First-principles data

| crystal | symmetry | case | functional | result |
|---|---|---|---|---|
| Co2FeGe | Pm-3m, No. 221 | - | PBEsol+DMFT | largest lasting moment of a d shell in the paramagnet 2.656 μB; largest instantaneous moment of a d shell 2.842 μB |
| CuFe2S3 | Pnma, No. 62 | (010) surface, film thickness 9.6 Å | PBEsol+DMFT | largest lasting moment of a d shell in the paramagnet 0.991 μB; largest instantaneous moment of a d shell 2.014 μB; mass enhancement of the quasiparticles 1.912 |